With WC, we obtain for rhombohedral AuLiH2 in R-3m (uniaxial strain ∥ [0001]: -3%) a calculated minimum direct band gap of 0.395 eV.